NaBeAs (P4/nmm, tetragonal) / LDA+SOC / calculated direct band gap 1.214 eV